Calculations on CuIn₂AsS₂ in I4̄m2 with DFT (PBEsol) (remark: doubtful: differences from other cells or methods may come from unequal k-meshes, smearings or other settings) yield a lowest optical phonon at the zone centre (negative if imaginary) of 44.38 cm⁻¹.

With PET-OMAD-S (machine-learned potential), we obtain for ZrTiSi₂ in Cmmm a lowest optical phonon at the zone centre (negative if imaginary) of -63.34 cm⁻¹.

With PET-MAD-S 1.6+D3(BJ) (machine-learned potential), we obtain for HgZnBiI in P3m1 a lowest optical phonon at the zone centre (negative if imaginary) of 17.77 cm⁻¹.

With rev-vdW-DF2, we obtain for moncheite (PtTe₂) a lowest optical phonon at the zone centre (negative if imaginary) of 101.3 cm⁻¹.

With DFT (PBEsol), we obtain for Li₂AuGe in F4̄3m (lattice fixed to that of Li₂AuSn) a lowest optical phonon at the zone centre (negative if imaginary) of 84.55 cm⁻¹.

Calculations on a sheet of WMoS4 (+0.8% uniaxial strain along a shortest lattice vector) with GFN1-xTB (tight binding) yield a lowest optical phonon at the zone centre (negative if imaginary) of 115.0 cm⁻¹.

With r2SCAN meta-GGA, we obtain for Ge₃Si₅ in Cmm2 (uniaxially strained by +0.8% along [010]) a lowest optical phonon at the zone centre (negative if imaginary) of 99.39 cm⁻¹.

With DFT-LDA, we obtain for rock-salt SrTe in Fm3̄m ((001) biaxial strain, ε = -1.6%) a lowest optical phonon at the zone centre (negative if imaginary) of 118.9 cm⁻¹.

With SevenNet-0 (machine-learned potential), we obtain for Ni2PCl in P-4m2 (remark: doubtful: it relaxed to a cell whose proportions differ from the given one's by over 8%) a lowest optical phonon at the zone centre (negative if imaginary) of 111.4 cm⁻¹.

With PET-OMAD-S (machine-learned potential), we obtain for YGa₂AlN₄ in Pm a lowest optical phonon at the zone centre (negative if imaginary) of 115.3 cm⁻¹.

Calculations on Pb₃C₂Ge in I4̄m2 with PET-MAD-S 1.6 (machine-learned potential) yield a lowest optical phonon at the zone centre (negative if imaginary) of 42.62 cm⁻¹.

With SevenNet-0 (machine-learned potential), we obtain for Na2YS2F in Cmmm a lowest optical phonon at the zone centre (negative if imaginary) of 62.81 cm⁻¹.

Calculations on Rb2WHgF6 in Fm-3m with SevenNet-l3i5 (machine-learned potential) yield a lowest optical phonon at the zone centre (negative if imaginary) of -87.00 cm⁻¹.

With PET-OMat-S (machine-learned potential), we obtain for KRbCo₂F₆ in Fm3̄m a lowest optical phonon at the zone centre (negative if imaginary) of 73.53 cm⁻¹.

Calculations on Ga4ISe2S in Cm with PET-MAD-S 1.6 (machine-learned potential) yield a lowest optical phonon at the zone centre (negative if imaginary) of -47.32 cm⁻¹.

With DFT (PBE), we obtain for Cd₅S₂Se₂Te in I4̄m2 a lowest optical phonon at the zone centre (negative if imaginary) of 27.07 cm⁻¹.

Calculations on CoAl₂ in Cmcm with DFT (PBEsol) yield a lowest optical phonon at the zone centre (negative if imaginary) of 143.4 cm⁻¹.

With MACE-MPA-0 (machine-learned potential), we obtain for epsilon-Ti2N in P42/mnm a lowest optical phonon at the zone centre (negative if imaginary) of 99.31 cm⁻¹.

Calculations on Ni₅S₈ in C2/m with PET-OMat-S (machine-learned potential) yield a lowest optical phonon at the zone centre (negative if imaginary) of 118.1 cm⁻¹.

With DFT (PBEsol), we obtain for rock-salt PbTe in Fm-3m (-1% biaxial strain in the (001) plane) a lowest optical phonon at the zone centre (negative if imaginary) of 43.48 cm⁻¹.

Calculations on Sn4GeS3Te2 in Cm with PET-MAD-S 1.6 (machine-learned potential) (remark: doubtful: it relaxed to a cell whose proportions differ from the given one's by over 8%) yield a lowest optical phonon at the zone centre (negative if imaginary) of 30.76 cm⁻¹.

With MACE-MPA-0 (machine-learned potential), we obtain for GaScO3 in R-3c a lowest optical phonon at the zone centre (negative if imaginary) of -74.59 cm⁻¹.

Calculations on Li₂PdO₂ in Immm (+3% biaxial strain in (100), no Poisson relaxation) with PET-OMat-S (machine-learned potential) yield a lowest optical phonon at the zone centre (negative if imaginary) of 198.4 cm⁻¹.

Calculations on NiCu₂Hg in P4/mmm with PET-OMat-S (machine-learned potential) yield a lowest optical phonon at the zone centre (negative if imaginary) of 100.5 cm⁻¹.